Computed values

compound; space group; functional; atomic volume [A^3/atom]
tetragonal CuPt2Ta; I4/mmm; DFT (LDA); 14
tetragonal AuLu2O2; I4/mmm; r2SCAN+rVV10; 16
CaVO3; Cmcm; PET-OMat-S (machine-learned potential); 17
monoclinic BeBaSiO4; Cm; DFT-r2SCAN; 14